DFT results

| formula | symmetry | theory | mean atomic volume [Å³/atom] |
|---|---|---|---|
| ZrTiHf2O8 | C222, orthorhombic | PBEsol | 13.3 |